subsurface interstitial F under the Al/Sc-terminated Al3Sc(111) surface (the most weakly bound atom of an adsorbed layer of 10.3 F atoms/nm² (9 per cell), with the others left on the surface, most stable site 2.15 to 4.3 Å deep) was studied in r²SCAN+rVV10 on rescaled rev-vdW-DF2 geometries (remark: the same calculation in rev-vdW-DF2 missed its lab check on pure metals; reference state: metastable, as a structure with a displaced host atom lies lower), where its ΔE relative to on-surface F equals 2.45 eV.
F at a subsurface interstitial site of the Ni/Si-terminated NiSi(111) surface (axes b < a < c, the most weakly bound atom of an adsorbed layer of 10.4 F atoms/nm² (8 per cell), with the others left on the surface, most stable site 2.15 to 4.3 Å deep) was studied in RPBE on rescaled rev-vdW-DF2 geometries (remark: the same calculation in rev-vdW-DF2 missed its lab check on pure metals; a host atom moved far off its site; reference state: metastable, as a structure with a displaced host atom lies lower), where its ΔE relative to on-surface F equals 2.56 eV.